Simulation summary

Calculations on an O atom (bonded to 3 Ga; 3.98 Å from the defect) at an O vacancy (charge +2; the missing O was bonded to 1 In and 2 Ga; nearest metals In at 1.8 Å, Ga at 2.2 Å, Ga at 2.5 Å, In at 3.2 Å and Ga at 3.5 Å) in amorphous In-Ga-Zn-O (In:Ga:Zn = 1:4:1) with r2SCAN meta-GGA (remark: not checked against measurements; a learned potential made the glass; includes a lasting rearrangement of the glass; without the cell's charged background, about 0.2 eV higher per unit of positive charge; with the core hole its sign may differ) yield an initial-state O 1s binding-energy shift (relative to its element's mean in the defect-free film) of -0.03 eV and an initial-state O 1s binding-energy shift (relative to the same atom without the defect) of 0.20 eV.

Calculations on the reaction GeCl4(g) + H* → GeCl3* + HCl(g) (exchange with a surface group; the two bonds swap partners) at a surface Si atom on Si(111):H (1.15 nm² cell) with r²SCAN+rVV10 yield a Ge-Si distance at the transition state (a bond that the reaction forms) of 3.06 Å, a Cl-H distance at the transition state (a bond that the reaction forms) of 1.85 Å, a Ge-Cl distance at the transition state (a bond that the reaction breaks) of 2.80 Å, a Si-H distance at the transition state (a bond that the reaction breaks) of 1.81 Å and a lower bound on the transition state's imaginary frequency of 830 cm-1.